Computed values

We ran PBE+D3(BJ) on ReW3S8 (space group P-6m2, no. 187) (at 1.5 GPa) and found that its a-axis length is 3.134 Å, its c-axis lattice parameter is 23.71 Å, its calculated density is 8.183 g/cm³, its mean nearest-neighbour distance is 2.400 Å and its average of the 6 shortest interatomic distances from the W site is 2.402 Å.